compound, space group, theory, remark, density of states N(E) averaged over approximately EF ± 0.2 eV [states/eV per atom]
InCu6Ag, P-6m2, DFT-PBEsol, doubtful, 0.219